A Cd-for-Al substitution (Cd_Al) in Al1 Au1 (space group P3̄1m) (1 in 18) was studied in DFT (PBEsol), where its DOS near EF (about ±0.4 eV) equals 0.229 states/eV per atom.